First-principles data

Formula  Symmetry  Case  Functional  Remark  Result
bixbyite indium sesquioxide  #206  Bi_{In} center, on the In site with 6 O neighbours at a mean 2.19 Å, net spin 0 μB at charge +2 and 1 μB at charge +1, in a metastable form at charge +2  HISS  the host also self-traps holes; such barriers missed their lab check, and real ones can be far lower  classical barrier for hole capture at charge state +1 (configuration-coordinate diagram) 0.30 eV
monoclinic hafnium dioxide  #14  C_{i} center, net spin 0 μB at charge 0 and 1 μB at charge -1, in a metastable form at charge -1  HSE06  one charge is never the lowest (negative U); from an extrapolated curve; such barriers missed their lab check, and real ones can be far lower  electron capture barrier Eb (classical, CCD, initial charge state q = 0) 0.04 eV; ΔEb for e⁻ capture (Marcus), initial charge state 0 0.04 eV
α-Al2O3  R-3c  interstitial Ir, net spin 0 μB at charge +3 and 1 μB at charge +2, in a metastable form at charge +3  r2SCAN  the same atoms are lower as another defect; the carrier changes its orbital on the way; from an extrapolated curve; such barriers missed their lab check, and real ones can be far lower  electron capture barrier Eb (classical, CCD, initial charge state q = +3) 0.59 eV
beta-trisilicon tetranitride  -  (C_{Si}–H_{i}) defect complex, net spin 1 μB at charge 0 and 0 μB at charge -1, in a metastable form at charge 0  r2SCAN  it has rearranged away from the named sites; one charge is never the lowest (negative U); from an extrapolated curve; such barriers missed their lab check, and real ones can be far lower  classical barrier for hole capture at charge state -1 (configuration-coordinate diagram) 0.09 eV
diamond cubic Si  Fd-3m  interstitial Zr, net spin 2 μB at charge +2 and 3 μB at charge +1  HISS  the spin is unsure; from an extrapolated curve; such barriers missed their lab check, and real ones can be far lower  classical barrier for hole capture at charge state +1 (configuration-coordinate diagram) 0.47 eV
4H-carborundum  -  O_{C} center, on the quasi-cubic site of C, net spin 1 μB at charge +1 and 0 μB at charge 0, in a metastable form at charge +1  DD-r²SCAN  such barriers missed their lab check, and real ones can be far lower  classical barrier for hole capture at charge state 0 (configuration-coordinate diagram) 0.26 eV
alpha-quartz SiO2  P3221  C on O's site next to interstitial H, net spin 0 μB at charge +1 and 1 μB at charge 0  r2SCAN  such barriers missed their lab check, and real ones can be far lower  classical barrier for hole capture at charge state 0 (configuration-coordinate diagram) 0.01 eV; Eb (Marcus), hole capture, q = 0 0.01 eV
monoclinic zirconium oxide  -  Al_{Zr} center, net spin 1 μB at charge 0 and 0 μB at charge -1  HISS  the same atoms are lower as another defect; the carrier changes its orbital on the way; the host also self-traps holes; from an extrapolated curve; such barriers missed their lab check, and real ones can be far lower  classical barrier for hole capture at charge state -1 (configuration-coordinate diagram) 0.00 eV
β-Ga2O3  C2/m  Ni on Ga's site, on the Ga site with 6 O neighbours at a mean 2.00 Å, net spin 1 μB at charge 0 and 2 μB at charge -1  HSE06  a lower electronic state was found; such barriers missed their lab check, and real ones can be far lower  electron capture barrier Eb (classical, CCD, initial charge state q = 0) 0.31 eV; ΔEb for e⁻ capture (Marcus), initial charge state 0 0.36 eV
wurtzite GaN  P63mc  interstitial W, net spin 1 μB at charge +5 and 0 μB at charge +4  r2SCAN  an unsure charge correction; one charge would lose its carrier to a band; such barriers missed their lab check, and real ones can be far lower  electron capture barrier Eb (classical, CCD, initial charge state q = +5) 1.82 eV; ΔEb for e⁻ capture (Marcus), initial charge state +5 1.36 eV; classical barrier for hole capture at charge state +4 (configuration-coordinate diagram) 0.24 eV; Eb (Marcus), hole capture, q = +4 0.23 eV